Formula, Space group, Case, Functional, Remark, Calculated energy band gap [eV]
Cs2TeCl4Br2, I4/mmm, "(100) surface, 11.3 Å film", HISS, -, 3.49
Ni5Pt2Co2, C2/m, -, HSE06, doubtful: it relaxed to a cell whose proportions differ from the given one's by over 8%, 0.00
Ga2Au3Sr, P6/mmm, -, TM, -, 0.00
CaZn2AlSi, -, "(100) film, about 12 Å thick ({100} on the underlying tetragonal axes), with Sr for the outermost Ca", HSE06, -, 0.00
Ag3Au2La3, P-62m, "(10-10)-oriented surface, film 12.9 angstroms in thickness", optPBE-vdW, -, 0.00
Al7La6, R-3m, "(10-11)-oriented surface, film 14.9 angstroms in thickness", HSE06, -, 0.00
MgNbRuAl, F-43m, "(110) surface, 8.8 Å film", HISS, -, 0.00
Zn3Ni4Ge, I4/mmm, "(100)-oriented surface, film 7.7 angstroms in thickness", PBEsol, -, 0.00